Calculated properties

Q: What does transition-state theory on optB88-vdW//r2SCAN+rVV10 give for the reaction HfCl4 → HfCl4* (between the inhibitors) at a full inhibitor layer of aniline (bound by aniline → aniline*; 3.3 per nm²), less one molecule per cell, on amorphous HfO2 bearing 6.7 fluorine atoms per square nanometer (1.19 nm² cell, gas at 10 Pa) (remark: not checked against measurements; a lower path may exist; from a constrained structure, not a true saddle; one patch of a glass that a learned potential made; the slab has a lower form; the top may be a constrained point on the way into the layer; with estimated vibrations)?
A: The log10 of the forward rate constant from the adsorbed state (s⁻¹) at 250 °C is 8.1.